Computed values

We ran r2SCAN+rVV10 on the reaction O-H* + Ti(NMe2)4 → O-Ti(NMe2)3* + HNMe2 (first ligand exchange) on GaN(0001) with every top Ga atom capped, three in four by OH and one in four by H₂O (1.05 nm² slab cell) (remark: this method missed its lab check on barriers; a higher saddle may lie on the way; other bonds change too; the polar slab has an unscreened field; the saddle covers only a later part of the step; the saddle may be that of another motion) and found that its activation barrier (from the start of the path) is 0.03 eV and its transition-state energy (relative to the separated reactants) is -1.10 eV. We ran RPBE on r2SCAN geometries on Co at the Ti position (CoTi) in TiSi (Pnma) (remark: not checked against measurements) and found that its solution energy (against bulk Co and bulk Ti) is 2.23 eV. We ran r²SCAN on an O atom (bonded to 3 In; 3.91 Å from the defect) at interstitial H (charge -1; as H on metal; nearest metals Ga at 1.6 Å, In at 2.1 Å, In at 2.9 Å, Zn at 3.4 Å and Ga at 3.7 Å) in amorphous In-Ga-Zn oxide (In:Ga:Zn = 2:1:3) (remark: such values missed their lab check; a learned potential made the glass; usually not the lowest form at this charge; includes a lasting rearrangement of the glass) and found that its quadrupole coupling C_Q of ¹⁷O is 3.73 MHz and its field-gradient asymmetry η is 0.60. When Ge on C's site next to a vacancy of C in C (Fd-3m) (charge -1, spin 1/2, about C2h symmetry, nucleus: C with 4 C at 1.53 to 1.55 Å, 2.44 Å from the atom with the most spin, mean of 4 alike) is calculated with PBEsol on HSE06 geometries (remark: not a gapped ground state in this method), the isotropic ¹³C hyperfine coupling a is 5.70 MHz, the axial ¹³C hyperfine coupling b (A∥ = a + 2b) is 1.63 MHz and the net spin on the atom (in its Voronoi cell) is 0.011 electrons. We ran HISS on Re on Al's site in wurtzite AlN (P63mc) (net spin 0 μB at charge +4 and 1 μB at charge +3) (remark: an unsure charge correction; such barriers missed their lab check, and real ones can be far lower) and found that its classical capture barrier from the configuration-coordinate curves (hole capture at charge +3) is 0.08 eV and its Marcus capture barrier (hole capture at charge +3) is 0.08 eV. We ran PBE0-D3(BJ) on r2SCAN+rVV10 geometries on the reaction Ge-Se + H2O → Ge-OH + H-Se of one molecule with one Ge-Se bond in non-crystalline GeSe (single site selected for low ETS, d(Ge–Se) = 2.43 Å, θ(Ge–Se–Ge) = 94°, attacked Ge bonded to 2 Se + 2 Ge, leaving Se to 2 Ge) (remark: barely checked against measurements; a learned potential made the glass; probably about 0.2 eV too low, to judge by coupled cluster on molecules; the highest of 2 saddles) and found that its transition-state energy (relative to the free gas and the empty glass) is 0.64 eV and its activation barrier (from the molecule's lowest state beside the bond) is 0.84 eV. We ran PBEsol on r2SCAN geometries on interstitial O (4.1 Å into the monoclinic HfO2(010) from the electrode's outer plane; nearest its centre are O at 0.0 Å, Hf at 1.9 Å and Hf at 2.0 Å) in a stack of MIM structure with a monoclinic HfO₂(010) dielectric and TiN(001) electrodes (remark: atoms' shifts narrowly missed their lab check; one small model of the interface; the stack has a lower, rebuilt form; includes a wider rearrangement of the stack; atoms move off their sites) and found that its initial-state O 1s binding-energy shift caused by the defect (one atom 2.8 Å from the defect's centre, the highest in value of 3 sorts there) is 0.52 eV, its initial-state O 1s binding-energy shift caused by the defect (one atom 2.9 Å from the defect's centre) is -0.39 eV, its initial-state O 1s binding-energy shift caused by the defect (one atom 3.0 Å from the defect's centre) is -0.82 eV, its initial-state O 1s binding-energy shift caused by the defect (one atom 3.3 Å from the defect's centre) is -0.18 eV, its initial-state O 1s binding-energy shift caused by the defect (one atom 3.4 Å from the defect's centre) is -0.20 eV and its initial-state O 1s binding-energy shift caused by the defect (one atom 3.5 Å from the defect's centre) is -0.21 eV. When the recoil ejection of Hf from the surface of reconstructed m-HfO₂(001) with S_O substitutions at 0.9 nm⁻², introduced after reconstruction of the bare surface (Hf kicked along the outward surface normal with 15.38 eV, bonded by 5 Hf-O and 1 Hf-S bonds, 0.88 Å beneath the topmost atom, 1.06 nm² supercell, T = 0 K, single trajectory) is calculated with r2SCAN molecular dynamics (remark: may be off, as the trajectory didn't conserve energy well), the angle of its flight from the normal (as the HfO2 comes clear) is 9 degrees, the kinetic energy of its lateral motion (as the HfO2 comes clear) is 0.03 eV, the kinetic energy of its rotation and vibration (as the HfO2 comes clear) is 0.88 eV, the kinetic energy of the slab (as the HfO2 comes clear) is 1.53 eV and the largest displacement in the slab (as the HfO2 comes clear) is 1.84 Å. We ran PBEsol ΔSCF on r2SCAN+rVV10 geometries on a surface Co atom (bonded to 7 Si, and to Si of the adsorbate; 0.6 Å below the adsorbate-free surface's top heavy atom) beside reacted SiI4 (split into I2Si (on Co and Si) and 2 × I (on Co and Si)) on clean CoSi₂(111) surface with Si–Co–Si trilayer termination (areal coverage of 0.91 per square nanometer) (remark: its lab check passed, but had no case like this; other products may be lower) and found that its core-level Co 2p3/2 binding-energy shift (relative to the substrate's own line) is 0.10 eV. We ran a mean-field microkinetic model on r2SCAN+rVV10//rev-vdW-DF2 (worse than guessing on published processes) on thermal (plasma-free) ALD of Mo on Mo(111), MoO₂Br₂ + O₂ chemistry (doses: 10 Pa for 2 s then 100 Pa for 10 s, with 5 s purges) (remark: this model missed its lab check; a real surface may go on oxidising; saturation is unsure, as dense layers rebuild the surface; no growth of Mo, with solid MoO2 favoured; that may be false, as this functional puts deposition too far uphill) and found that its net Mo growth per cycle (100 °C) is 0.00 atoms/nm², its net Mo growth per cycle (200 °C) is 0.00 atoms/nm², its net Mo growth per cycle (300 °C) is 0.00 atoms/nm² and its net Mo growth per cycle (400 °C) is 0.00 atoms/nm². When an Al–B defect pair (AlSi–BSi) in β-Si₃N₄ (charge -1, spin 1/2, about Cs symmetry, nucleus: B with 4 N at 1.59 to 1.63 Å, part of the defect, 1.63 Å from the atom with the most spin) is calculated with DD-PBE0 on HSE06 geometries, the isotropic ¹¹B hyperfine coupling a is -18.6 MHz, the axial ¹¹B hyperfine coupling b (A∥ = a + 2b) is 2.18 MHz, the quadrupole coupling eQVzz/h of ¹¹B is 0.36 MHz and the net spin on the atom (in its Voronoi cell) is -0.011 electrons. When t-ZrO₂ (space group P42/nmc) with 3.12% Mg on cation sites, 1.56% compensating V_O and 3.12% uncompensated V_O, each per O site (stress-free, Zr₃₁MgO₆₁ SQS supercell, one configuration) is calculated with r2SCAN+rVV10, the mean Bader charge of Mg is 1.77 e, the mean Bader charge of Zr is 2.62 e and the mean Bader charge of O is -1.36 e.